## wurtzite GaN with Be on 16.7% of the cation sites and Zr on 16.7% of the cation sites, stress-free, one quasi-random Ga32Be8Zr8N48 cell
r²SCAN+rVV10 results
ρ: 5.665 g/cc
effective polar phonon wavenumber perpendicular to c: 524 cm⁻¹
effective polar phonon frequency along c: 417 cm⁻¹

## ZrO2, tetragonal, S.G. P42/nmc, 6.25% of cation sites occupied by Ti, in-plane lattice fixed to the polar phase's (001) plane at +1% biaxial strain, most stable orientation of this phase, one Zr30Ti2O64 special quasirandom structure
r²SCAN+rVV10 results
remark: the tetragonal cell is distorted, and is tetragonal only on average
ρ: 5.852 g/cc
effective polar optical phonon frequency: 227 cm⁻¹

## ditantalum nitride (Ta2N) [P-3m1], H randomly substituted for N, 12.1 defects per 100 lattice sites, i.e. 36% of the N sublattice
PBEsol results
remark: a cell changed shape, which a film might not allow
mass density: 15.9 g/cc
volumetric strain with respect to the ideal crystal with an equal number of sites (error bar of at least 0.5 percentage points): -2.1 %

## yttrium-doped ZrO2, monoclinic P21/c polymorph, 6.25% cation-site substitution, 1.56% of O sites vacant as compensation, in-plane lattice fixed to the polar phase's (001) plane at +3% biaxial strain, most stable orientation of this phase, one Zr30Y2O63 special quasirandom structure
r²SCAN+rVV10 results
ρ: 5.645 g/cc
effective polar optical phonon frequency: 337 cm⁻¹

## solid Ti(C4H9Se)2(C5H5)2 (C4H9Se has SMILES CC(C)(C)[Se-]), C2/c molecular crystal, primitive cell of 2 formula units, disorder represented by an ordered model
rev-vdW-DF2 results
mass density: 1.622 g/cc
unique-axis cell parameter: 9.329 Å
wavenumber of the lowest-lying optical phonon at the Brillouin zone center: 4 cm⁻¹

## iridium monosilicide (IrSi) [Pnma], Ir randomly substituted for Si, 6.0 defects per 100 lattice sites, i.e. 12% of the Si sublattice
PBEsol results
remark: a cell changed shape, which a film might not allow
mass density: 13.9 g/cc
volumetric strain with respect to the ideal crystal with an equal number of sites (error bar of at least 0.5 percentage points): 2.4 %

## tetragonal (P42/nmc) HfO2 with Ba on 9.38% of the cation sites and compensating vacancies on 4.69% of the O sites, stress-free, one quasi-random Hf29Ba3O61 cell
r²SCAN+rVV10 results
remark: the tetragonal cell is distorted, and is tetragonal only on average
ρ: 9.947 g/cc
effective polar optical phonon frequency: 241 cm⁻¹

## solid Ru(C5H4Br)(C5H5) (C5H4Br has SMILES Brc1ccc[cH-]1), molecular solid, space group: P21/m, formula units per primitive cell: 2
rev-vdW-DF2 results
mass density: 2.355 g/cc
unique-axis cell parameter: 8.986 Å
wavenumber of the lowest-lying optical phonon at the Brillouin zone center: 38 cm⁻¹

## monoclinic ZrO2, space group P21/c, with Sn substituted on 37.5% of the cation sublattice, zero external stress, random alloy modelled by one Zr20Sn12O64 SQS
r²SCAN+rVV10 results
remark: the monoclinic phase is strongly distorted
ρ: 6.265 g/cc
effective polar optical phonon frequency: 310 cm⁻¹

## Mo3Al [Pm-3n], randomly placed Mo vacancies, 12.0 per 100 lattice sites, or 16% of the Mo sites
PBEsol results
mass density: 7.85 g/cc
volumetric strain with respect to the ideal crystal with an equal number of sites (error bar of at least 0.5 percentage points): -3.8 %

## solid Zr(C6H7N2)2(NMe2)2 (C6H7N2 has SMILES CN=c1cccc[n-]1), molecular crystal, space group Fdd2, 2 formula units per primitive cell, hypothetical packing copied from the Ti analogue
rev-vdW-DF2 results
mass density: 1.420 g/cc
length of the shortest crystallographic axis: 8.714 Å
median(a, b, c): 13.477 Å
max(a, b, c): 31.362 Å

## zirconium trialuminide (Al3Zr) [I4/mmm], randomly distributed Zr vacancies, D0_23 structure, 2.9 defects per 100 lattice sites, i.e. 12% of the Zr sublattice
PBEsol results
mass density: 3.97 g/cc
volumetric strain with respect to the ideal crystal with an equal number of sites (error bar of at least 0.5 percentage points): -1.0 %

## P42/nmc tetragonal modification of Hf0.5Zr0.5O2, in-plane lattice fixed to the polar phase's (111) plane at -1% biaxial strain, most stable orientation of this phase, one Hf16Zr16O64 special quasirandom structure
r²SCAN+rVV10 results
ρ: 8.371 g/cc
effective polar optical phonon frequency: 164 cm⁻¹

## monoclinic (P21/c) Hf0.5Zr0.5O2 with Ce on 6.25% of the cation sites, clamped to the polar phase's (111) plane at +2% biaxial strain, in its own lowest orientation, one quasi-random Hf15Zr15Ce2O64 cell
r²SCAN+rVV10 results
ρ: 8.155 g/cc
effective polar optical phonon frequency: 330 cm⁻¹

## P42/nmc tetragonal HfO2, Er on 6.25% of cation sites, compensating O vacancies on 1.56% of O sites, zero external stress, random alloy modelled by one Hf30Er2O63 SQS
r²SCAN+rVV10 results
ρ: 10.512 g/cc
effective polar optical phonon frequency: 171 cm⁻¹

## wurtzite-type Al0.75Sc0.25N doped with beryllium on 2.08% of the cation sites and oxygen on 2.08% of the anion sites, zero external stress, random alloy modelled by one Al35Sc12BeN47O SQS
r²SCAN+rVV10 results
ρ: 3.350 g/cc
effective polar phonon wavenumber perpendicular to c: 627 cm⁻¹
effective polar phonon frequency along c: 517 cm⁻¹

## wurtzite ZnO alloyed with Mg at 16.7% of the cation sites, (0001) epitaxial film, +3% biaxial strain, alloy modeled by one Zn40Mg8O48 SQS
r²SCAN+rVV10 results
ρ: 5.170 g/cc
effective polar phonon wavenumber perpendicular to c: 402 cm⁻¹
effective polar phonon frequency along c: 353 cm⁻¹

## solid Zn(C8H14NO2)2 (C8H14NO2 has SMILES CCCN=C(C)C=C([O-])OC), molecular solid, space group: P-1, formula units per primitive cell: 2
rev-vdW-DF2 results
mass density: 1.437 g/cc
wavenumber of the lowest-lying optical phonon at the Brillouin zone center: 35 cm⁻¹

## wurtzite GaN doped with Zn on 12.5% of cation sites and charge-compensated by vacancies on 4.17% of the N sites, zero external stress, random alloy modelled by one Ga42Zn6N46 SQS
r²SCAN+rVV10 results
ρ: 5.960 g/cc
effective polar phonon wavenumber perpendicular to c: 548 cm⁻¹
effective polar phonon frequency along c: 524 cm⁻¹

## solid Sn(C12H26N2) (C12H26N2 has SMILES CC([N-]C(C)(C)C)C(C)[N-]C(C)(C)C), molecular crystal, space group P21/c, 8 formula units per primitive cell
rev-vdW-DF2 results
mass density: 1.499 g/cc
unique-axis cell parameter: 6.328 Å

## solid Bi(Me)3, molecular solid, space group: P-1, formula units per primitive cell: 2
rev-vdW-DF2 results
mass density: 2.973 g/cc
wavenumber of the lowest-lying optical phonon at the Brillouin zone center: 24 cm⁻¹

## amorphous Mo80P20 (a-Mo80P20), prepared by the melt-quenching technique
PBEsol results
remark: a learned potential made the glass
ρ: 9.31 g/cc

## wurtzite GaN alloyed with Er at 4.17% of the cation sites, zero external stress, random alloy modelled by one Ga46Er2N48 SQS
r²SCAN+rVV10 results
ρ: 6.324 g/cc
effective polar phonon wavenumber perpendicular to c: 548 cm⁻¹
effective polar phonon frequency along c: 521 cm⁻¹

## Si-doped t-ZrO2 (P42/nmc) at 12.5% of cation sites, with dopants filling successive neighbouring cation planes perpendicular to the polar-phase c axis, Zr28Si4O64 periodic cell, no epitaxial constraint, relaxed lattice
r²SCAN+rVV10 results
remark: the tetragonal cell is distorted, and is tetragonal only on average
ρ: 5.801 g/cc
effective polar optical phonon frequency: 268 cm⁻¹